Cu-Au-Ag compound CuAuAg4 (space group C2/m, No. 12) by HISS → density of states within about 0.4 eV of the Fermi level 0.216 states/eV per atom
Ta-Rh-Al compound TaRh2Al (space group P4/mmm, No. 123) by MS2 → calculated band gap 0.00 eV
neodymium platinum palladium phosphide Nd2PtPdP2 (space group P-6m2, No. 187), lattice parameters set to La2PtPdP2 values by PBEsol+SOC → net moment 1.08 μB per atom
Ag7Sn (space group Fm-3m) by DFT-r2SCAN → volume 18.0 Å³ per atom
magnesium beryllium oxide Mg2BeO3 (space group Cc, No. 9) by r²SCAN+D3(BJ)-ATM (remark: doubtful) → hole mass (harmonic mean over directions) 1.216 m_e
BeMg4SSe4 (space group R3m, No. 160) by DFT-PBEsol → calculated smallest direct gap 2.510 eV
Pt-Ag-Cu compound Pt2AgCu3 (space group P4/mmm, No. 123) by DFT-PBEsol → lowest optical phonon at the zone centre (negative if imaginary) 68.15 cm⁻¹
sodium indium iodide Na2InI3 (space group Immm, No. 71) by DFT-r2SCAN → volume 37.1 Å³ per atom
molybdenum tantalum nitride MoTaN (space group P4/nmm, No. 129) by DFT-HSE06 → density of states within about 0.2 eV of the Fermi level 0.307 states/eV per atom
Cs-Cu-Ag compound Cs4Cu3Ag (space group Pmm2, No. 25), biaxially strained by +2% in the (001) plane by DFT-PBEsol (remark: without LO-TO splitting) → top optical phonon 220 cm⁻¹
full-Heusler HfPd2Sn, biaxially strained by +1.6% in the (001) plane by DFT-HSE06 → lowest optical phonon at the zone centre (negative if imaginary) 93.70 cm⁻¹
InGa3P3Sb (space group P3m1), -0.8% biaxial strain in the (11-20) plane by DFT-HSE06 → calculated band gap 0.30 eV
Li2SiO3 (space group Cmc21, No. 36) by DFT-HSE06 → calculated band gap 7.20 eV
Zr2N2Se (space group P63/mmc, No. 194), biaxially strained by +0.5% in the (0001) plane by DFT-HSE06 (remark: without LO-TO splitting) → top optical phonon 672 cm⁻¹
ZnGa2SnAs4 (space group I-42m) by DFT-r2SCAN → volume 24.0 Å³ per atom
CsNO3 (space group Pmmn, No. 59), biaxially strained by +2% in the (100) plane by SOGGA → energy relative to the unstrained cell 1.403 meV/atom, mean in-plane stress, positive in tension 0.839 GPa